Computed values

## MgAg6Sn intermetallic (space group Pmm2, no. 25)
DFT (r2SCAN) results
incompressibility: 88 GPa

## Zr5AlPb3 (space group P63/mcm)
DFT (r2SCAN) results
incompressibility: 106 GPa

## CCr2Ga MAX phase, spin-unpolarized
DFT (r2SCAN) results
incompressibility: 205 GPa
expt.: CCr2Ga (MAX phase, P63/mmc): bulk modulus 188 GPa

## SrCaSi (strontium calcium silicide) (space group Pnma, no. 62)
r2SCAN+U results
incompressibility: 37 GPa

## TaMnGe (tantalum manganese germanide) (space group P-62m, no. 189)
DFT (r2SCAN) results
incompressibility: 161 GPa

## Sc3Ni2 (space group I4/mmm)
DFT (r2SCAN) results
incompressibility: 89 GPa

## SrHf4N6 (strontium hafnium nitride) (space group Cmcm, no. 63)
r2SCAN+rVV10 results
incompressibility: 200 GPa

## Ti2TcCo (space group Fm-3m)
DFT (r2SCAN) results
incompressibility: 189 GPa

## Os2NbGa (space group Fm-3m)
DFT (r2SCAN) results
incompressibility: 280 GPa

## In3Se2 (indium selenide) (space group R-3m, no. 166)
r2SCAN+rVV10 results
incompressibility: 28 GPa

## Pd5ZnS (palladium zinc sulfide) (space group P4/mmm, no. 123)
DFT (r2SCAN) results
incompressibility: 163 GPa

## Ba5O2Sb2 (space group Cc, no. 9)
r2SCAN+rVV10 results
incompressibility: 37 GPa

## MgZr4C3 (space group R-3m)
DFT (r2SCAN) results
incompressibility: 124 GPa

## Rh4Sn3As (rhodium tin arsenide) (space group R3, no. 146)
DFT (r2SCAN) results
incompressibility: 101 GPa

## NH4Cu(HSeO3)2Cl (space group P212121)
r2SCAN+U results
incompressibility: 32 GPa

## Cu2NiO3 (space group Pmmn)
r2SCAN+U results
incompressibility: 127 GPa